According to PET-OMat-S (machine-learned potential), TiWCoAl in Pmmm, orthorhombic has a volume of 14.2 Å³/atom. At the DFT-PBEsol level, ordered Na0.4Li0.6F in I4/mmm, tetragonal shows a volume of 10.1 Å³/atom.